formula & symmetry & method & computed band gap [eV] \\
\hline
Au2CdGeS3Te & Cm & r2SCAN & 0.2 \\